{"formula": "polar orthorhombic (Pca21) ZrO2", "case": "(011) film at -1% biaxial strain, uniform polarization reversal with oxygen crossing the cation planes, through Pbcm", "xc": "DFT (LDA)", "remark": "the same calculation in r2SCAN+rVV10 missed its lab check; real films switch at far lower fields", "E_c (intrinsic, max. path slope, forward) [MV/cm]": 14.7, "homogeneous-switching coercive field from the path's steepest slope, backward [MV/cm]": 14.7}
{"formula": "AlAs", "sg": "F-43m", "case": "interstitial Zn at the As core of the 90° Shockley partial, Burgers vector 1/6⟨112⟩, line along ⟨110⟩, glide plane (111), core structure: glide set, with the double-period reconstruction, one defect per 16.1 Å of line", "xc": "DFT (r2SCAN)", "nearest-neighbor distance of Zn in bulk, q = +2 [Å]": 2.49, "Lowdin charge of Zn, bulk defect in charge state +2 [e]": 1.39}
{"formula": "Cu-Al compound CuAl2", "sg": "I4/mcm, #140", "case": "pair of substitutional tungsten (replacing aluminum) and interstitial oxygen atoms, θ phase structure, 96-site supercell, 3.90 Å apart, sharing no host neighbours, O beside 4 Al", "xc": "DFT (r2SCAN)", "excess relaxation volume of the pair over the two separated defects combined [Å^3]": -0.4, "max. displacement of a matrix atom [Å]": 0.25, "nearest W–Al separation [Å]": 2.55, "W off-site displacement [Å]": 0.31, "nearest O–Al separation [Å]": 1.88}
{"formula": "N2O* → N2* + O* step on ruthenium(0001) carrying 1.9 preadsorbed 1,3-cyclohexadiene (chd) molecules per nm²", "case": "1.59 nm² cell, chd: 1,3-cyclohexadiene", "xc": "rev-vdW-DF2", "remark": "not checked against measurements", "Δ_rE for separately adsorbed species [eV]": -2.63}
{"formula": "glassy GeSe2", "case": "one CH4 molecule, at one cell's lowest site, centred 3.43 Å from the nearest atom of the undisturbed glass, closest contact H to Se 2.87 Å", "xc": "rev-vdW-DF2 on r2SCAN+rVV10 geometries", "remark": "not checked against measurements; a learned potential made the glass", "E_sol (vs. free gas, < 0 if bound) [eV]": -0.20}
{"formula": "bare, unpassivated NiSi(010) (space group No. 62, Pnma setting, b shortest)", "case": "C atom (bonded to 3 H and C; one of 2 alike) of intact adsorbed iPrOH, coverage 0.89 per nm²", "xc": "r2SCAN ΔSCF on r2SCAN+rVV10 geometries", "remark": "not checked against measurements; the thin slab distorts; the surface is metastable, as it has a lower form; the hole is probably overscreened in this small cell", "core-level C 1s binding-energy shift (relative to C bonded to 3 H and C in gaseous iPrOH, a mean over 2 such atoms, after adding the adsorbate-free surface's work function) [eV]": -0.41, "final-state (screening) part of the C 1s shift (relative to C bonded to 3 H and C in gaseous iPrOH, a mean over 2 such atoms, after adding the adsorbate-free surface's work function) [eV]": -1.83}
{"formula": "wurtzite AlN", "sg": "P63mc", "case": "Ge on Al's site next to Y on Al's site, charge +1", "xc": "DFT (r2SCAN)", "remark": "such values missed their lab check", "initial-state chemical shift of the nitrogen 1s binding energy for one atom 1.2 Å from the centre of the defect, referenced to the perfect lattice [eV]": 0.88, "initial-state chemical shift of the nitrogen 1s binding energy for one atom 2.4 Å from the centre of the defect, referenced to the perfect lattice [eV]": 1.50, "initial-state chemical shift of the nitrogen 1s binding energy for one atom 2.5 Å from the centre of the defect, referenced to the perfect lattice [eV]": 1.44, "initial-state N 1s BE shift vs. pristine bulk (one atom at 2.7 Å from the defect center, lower-valued of 2 distinct environments there) [eV]": -0.03, "N 1s BE(defective) − BE(pristine), initial state only, single atom, higher-valued of 2 kinds of site at 2.7 Å from the defect centre [eV]": 0.17, "initial-state N 1s BE shift vs. pristine bulk (one atom at 3.3 Å from the defect center, lower-valued of 2 distinct environments there) [eV]": 0.88}
{"formula": "the reaction Al(CH3CH(CH2)CH3)(EtCp)* → Al(EtCp)* + CH3CH(CH2)CH3* on Al/Ru-terminated RuAl(110)", "xc": "optB88-vdW//rev-vdW-DF2", "remark": "the same calculation in rev-vdW-DF2 missed its lab check; an adsorbate's ring lies on the surface, and has nearly left its metal", "E_a from the adsorbed reactant [eV]": 0.61}
{"formula": "cadmium telluride CdTe", "case": "Te-site N (N(Te))", "xc": "hybrid DFT (HSE06)", "remark": "not checked against measurements", "maximum stable charge state [e]": 0.00, "lowest stable net charge [e]": -1}
{"formula": "Ti2CN", "sg": "I41/amd, #141", "case": "Ti-site Hf (Hf(Ti)), an ordered alloy", "xc": "optB86b-vdW on r2SCAN geometries", "remark": "not checked against measurements", "heat of solution of hafnium (references: bulk Hf and bulk Ti) [eV]": 0.32}
{"formula": "gas-phase dissociative ionization e⁻ + Si(SiMe3)Cl3 → SiCl3 + SiMe3⁺ + 2 e⁻", "xc": "CCSD(T)//ωB97X-D3(BJ)", "remark": "not checked against measurements", "0 K thermochemical limit for the reaction [eV]": 9.87}
{"formula": "additional bismuth atom in the amorphous TiSi matrix", "case": "relaxed from the largest voids, mean over sites", "xc": "RPBE on r2SCAN geometries", "remark": "not checked against measurements; a learned potential made the glass", "solution energy relative to bulk Bi [eV]": 1.62}
{"formula": "3C-SiC", "case": "C-site B adjacent to C-site B (B(C)–B(C)), 3C polytype, charge -1, spin 1/2, about C2v symmetry, nucleus: Si with 2 C at 1.88 Å and 2 B at 1.96 to 1.97 Å, 1.96 Å from the atom with the most spin", "xc": "PBEsol on HSE06 geometries", "remark": "the isotropic part lacks core polarization", "²⁹Si isotropic hyperfine coupling constant [MHz]": 6.36, "axial component b of the ²⁹Si hyperfine tensor (A∥ = a + 2b) [MHz]": -21.2}
{"formula": "Si", "case": "substitutional S dopant adjacent to a substitutional Se dopant (S(Si)–Se(Si)), net spin 1 μB at charge +1 and 0 μB at charge 0", "xc": "HISS", "remark": "depends on the cell's size; such values missed their lab check", "vertical emission energy for radiative capture of an electron by the defect in charge state +1 [eV]": 0.10, "E_opt (vertical), electron photoionization to the conduction band from charge 0 [eV]": 0.12, "vertical emission energy for radiative hole capture at charge state 0 [eV]": 1.30, "Franck-Condon photoionization energy for hole release from charge +1 [eV]": 1.32}
{"formula": "amorphous In-Ga-Zn oxide (In:Ga:Zn = 1:4:1)", "case": "O atom (bonded to 2 Ga and 1 Zn; 3.61 Å from the defect) at an O vacancy holding two H (charge 0; as two H on metals; the missing O was bonded to 2 Ga and 1 Zn; nearest metals Ga at 1.8 Å, Ga at 2.4 Å, Zn at 2.6 Å, Ga at 3.0 Å and Ga at 3.6 Å)", "xc": "DFT (r2SCAN)", "remark": "not checked against measurements; a learned potential made the glass; includes a lasting rearrangement of the glass; with the core hole its sign may differ", "initial-state contribution to the O 1s binding energy shift from the average over O atoms in the defect-free film [eV]": -0.03, "defect-induced initial-state shift in the O 1s binding energy of the same atom [eV]": 0.00}
{"formula": "gaseous In(O2CH)3", "case": "name: tris(formato)indium", "xc": "binary-encounter-Bethe (BEB) theory on G0W0 levels//ωB97X-D3(BJ)", "remark": "not checked against measurements", "Maxwellian EII rate coefficient at kT_e = 2 eV [m³/s]": 1.7e-16, "Maxwellian EII rate coefficient at kT_e = 3 eV [m³/s]": 1.9e-15, "Maxwellian EII rate coefficient at kT_e = 5 eV [m³/s]": 1.6e-14, "Maxwellian EII rate coefficient at kT_e = 10 eV [m³/s]": 9.8e-14}